Computed values

half-Heusler HoNiSb / GGA-PBE (remark: 4f moments left out) / net magnetization: 0.00 μB/atom
Pb2FeReO6 (#74) / r²SCAN+U / ρ: 9.02 g/cm³ / decomposition energy (negative if stable): 63 meV/atom / density of states at the Fermi level: 0.12 per eV per atom
UTa2N2 (R-3m) / r²SCAN / V/N: 13.8 Å³ per atom
Pr3Zn11 (#71) / GGA-PBE (remark: 4f moments left out) / net magnetization: 0.00 μB/atom
Mn5Fe4Co6Si5 (#82) / r²SCAN / net magnetization: 1.05 μB/atom
Sr2Au6Zn3 (#167) / r²SCAN / V/N: 20.5 Å³ per atom
DyReB3 (#11) / GGA-PBE (remark: 4f moments left out) / net magnetization: 0.00 μB/atom
LuCu5S4 (#10) / HSE / ΔE_f: -0.78 eV/atom
Cs2FeO(PO4) (#9) / r²SCAN+U / largest local moment: 3.68 Bohr magnetons / saturation magnetic polarisation J_s: 0.00 T / energy by which FM order is favored over the best competing order: -208 meV per magnetic atom
CsK2AuO2 (#58) / r²SCAN / net magnetization: 0.00 μB/atom
Tl4CaO3 (#160) / r²SCAN+rVV10 / ΔE_f: -1.33 eV/atom
CuMn(BO3)2 (P-1) / r²SCAN / ρ: 4.52 g/cm³ / decomposition energy (negative if stable): 68 meV/atom / cohesive energy (E_coh): 5.65 eV/atom
TiMnAl (#74) / r²SCAN / ρ: 4.68 g/cm³ / cohesive energy (E_coh): 4.15 eV/atom / density of states at the Fermi level: 0.77 per eV per atom
RbRuI3 (P63/mmc) / r²SCAN / V/N: 36.8 Å³ per atom
La3Pd4Zn4 (#71) / r²SCAN / compression modulus: 86 GPa
ordered SnSe0.5S1.5 (#6) / G0W0@r²SCAN (with r²SCAN's spin-orbit coupling added) / calculated smallest direct gap from G0W0 with spin-orbit coupling: 2.09 eV / lowest direct bandgap relative to the fundamental bandgap (one-shot GW with spin-orbit interaction): 0.11 eV